{"formula": "LaIrSi", "sg": "P63/mmc", "xc": "r2SCAN meta-GGA", "plasma energy ħω_p [eV]": 4.28, "square root of the mean-square Fermi velocity [×10⁵ m/s]": 4.44, "ρ0λ product [×10⁻¹⁶ Ω m²]": 14.0, "lowest plasma frequency ωp [eV]": 3.43, "largest intraband plasma frequency [eV]": 4.65, "figure of merit ρλ along the optimal transport axis [×10⁻¹⁶ Ω m²]": 12.9}
{"formula": "cubic scandium oxide (ScO)", "sg": "Fm-3m, No. 225", "xc": "r2SCAN meta-GGA", "remark": "metallic, and in good metals electrons carry most of the heat", "PBEsol Wiedemann-Franz electronic thermal conductivity κel at room temperature [W m⁻¹ K⁻¹]": 31, "ratio of bulk modulus to shear modulus": 1.76, "longitudinal wave velocity [km s⁻¹]": 8.57, "transverse wave speed cT [km s⁻¹]": 4.87, "mean sound velocity vm [km s⁻¹]": 5.41, "Debye temperature [K]": 725, "theoretical minimum κL [W m⁻¹ K⁻¹]": 2.1}